Simulation summary

## non-crystalline In–Ga–Zn oxide with [In]:[Ga]:[Zn] = 1:4:1, Ga atom (neighbours O at 1.84, 1.85 and 1.85 Å; H at 1.54 Å; nearest metal Zn at 2.90 Å; 1.54 Å from the defect) at an O vacancy holding one H (charge -1; as H on metal; the missing O was bonded to 1 In and 2 Ga; nearest metals Ga at 1.5 Å, In at 1.6 Å, Ga at 2.3 Å, Ga at 3.3 Å and Zn at 3.6 Å)
LAK ΔSCF on r²SCAN geometries results
remark: not checked against measurements; a learned potential made the glass; metals trap two of the electrons, and in HSE06 such forms are almost never as stable as charge +1; without the cell's charged background, about 0.2 eV higher per unit of positive charge
core-level Ga 2p binding-energy shift (relative to its element's mean in the defect-free film): -0.38 eV

## Ru2Al3 [I4/mmm], aluminum-on-ruthenium-site plus ruthenium monovacancy pair
PBEsol + transition-state theory with r²SCAN vibrations results
remark: the same calculation in r2SCAN missed its lab check on diffusion in compounds; uses lower magnetic states in which it wasn't relaxed
log10 of the defect's own diffusion coefficient in cm²/s at 300 °C (in the basal plane): -24.5

## baddeleyite (ZrO2), La-on-Zr substitution, charge +1, spin 1, about C1 symmetry, nucleus: O with 1 O at 2.11 Å and 4 Zr at 2.22 to 2.45 Å, 2.11 Å from the atom with the most spin
r²SCAN on HSE06 geometries results
remark: a lower, rearranged state exists; in a test radical the isotropic part was over 25% off the all-electron value
isotropic ¹⁷O hyperfine coupling a: -45.2 MHz
axial ¹⁷O hyperfine coupling b (A∥ = a + 2b): -34.2 MHz

## Gd-doped layered hexagonal GaN (8.33% of cation sites, layers held flat), lattice-matched in plane to wurtzite (0001), biaxially strained by -3%, one SQS supercell (Ga44Gd4N48)
r²SCAN+rVV10 results
remark: not checked against measurements
lattice constant a: 3.138 Å
lattice constant c: 6.041 Å

## α-cristobalite SiO2(101) with 4.9 single silanols per nm², etch step F2(g) → F (near the surface, with no covalent bond to it) + F (on the site's own Si), with none of the surface's bonds parted, where F isn't free, but shares its unpaired electron with O, 2.1 Å away (the first reaction of F2 near the Si-O back bond of (*O)3SiF), 1.63 nm² cell
HSE06-D3(BJ)//r²SCAN+rVV10 results
remark: not checked against measurements; its electronic state is in doubt
reaction energy (from the separated reactants to the product): 0.94 eV

## SiO2/GaN(1-100) interface with a nearby oxygen vacancy, layer: amorphous SiO2, distance from interface 2: 1.4 Å, bonded atoms: 2 Si
HISS results
remark: one site in one model; the same calculation in HSE06 missed its lab check
transition level above valence band of GaN (+2/0): 1.95 eV

## non-crystalline HfO2 with 6.7 surface OH groups per square nanometer, benzaldehyde adsorbed, 1.19 nm² slab cell, gas phase at 10 Pa
transition-state theory on r²SCAN+rVV10 results
remark: not checked against measurements; one patch of a glass that a learned potential made
log10 of the equilibrium fractional coverage by the intact molecule, ignoring reactions (250 °C): -1.4

## a-InGaZnO4, Zn atom (bonded to 4 O; 3.59 Å from the defect) at interstitial H (charge -1; as H on metal; nearest metals Zn at 1.6 Å, Ga at 1.9 Å, Zn at 2.7 Å, Zn at 3.0 Å and Zn at 3.6 Å)
r2SCAN results
remark: not checked against measurements; a learned potential made the glass; usually not the lowest form at this charge; without the cell's charged background, about 0.2 eV higher per unit of positive charge; with the core hole its sign may differ
initial-state Zn 1s binding-energy shift (relative to its element's mean in the defect-free film): -0.23 eV
initial-state Zn 1s binding-energy shift (relative to the same atom without the defect): 0.03 eV

## bare TiN(100), bis(ethylcyclopentadienyl)ruthenium adsorbed on a full inhibitor layer of 1,3-dimethylimidazol-2-ylidene (bound by IMe → C5H7N2* + ½ H2; 3.4 per nm²), less one molecule per cell,, 1.78 nm² cell
transition-state theory on optB88-vdW//r²SCAN+rVV10 results
remark: not checked against measurements; with estimated vibrations
Arrhenius activation energy of molecular desorption (250 °C): 1.05 eV
log10 of the rate constant of molecular desorption in s⁻¹ (150 °C): 5.7
log10 of the rate constant of molecular desorption in s⁻¹ (250 °C): 8.1
log10 of the rate constant of molecular desorption in s⁻¹ (350 °C): 9.7

## non-crystalline In–Ga–Zn oxide with [In]:[Ga]:[Zn] = 2:1:3, In atom (bonded to 7 O; 3.92 Å from the defect) at interstitial H (charge +1; as a hydroxyl; nearest metals Zn at 2.3 Å, In at 2.3 Å, Zn at 2.4 Å, Ga at 2.7 Å and Zn at 3.0 Å)
r2SCAN results
remark: such values missed their lab check, which had only other elements; a learned potential made the glass; the sign means little, as η is near 1
quadrupole coupling C_Q of ¹¹⁵In: 170 MHz
field-gradient asymmetry η: 0.90

## H-terminated Si(100)-(2×1), one H per dimer atom, etch step (*Si)2(*SiH)SiH + HF(g) → (*Si)(*SiH)SiHF + *SiH (HF breaking the Si-Si back bond), simulation cell with a 1.18 nm² cross-section parallel to the surface
rev-vdW-DF2//r²SCAN+rVV10 results
remark: r2SCAN+rVV10 missed its lab check on barriers
activation barrier (from the adsorbed state): 1.53 eV
transition-state energy (relative to the separated reactants): 1.34 eV
reverse barrier: 1.77 eV
overall barrier (largest rise from any state to a later one): 1.53 eV

## HfSiO4 (amorphous), one Kr atom, at the bottleneck of one simulation cell, within a ring of 3 Hf, 4 Si and 7 O, centered 1.94 Å from the nearest atom of the unperturbed glass, shortest contact Kr···O 2.53 Å
r²SCAN+rVV10 results
remark: a learned potential made the glass; bonds of the glass change
length of the hop over the barrier: 3.3 Å
largest net move of an atom of the glass in the hop over the barrier: 1.1 Å
barrier of that single hop from its shallower side (at coarser settings): 0.49 eV
barrier of that single hop from its deeper side (at coarser settings): 1.22 eV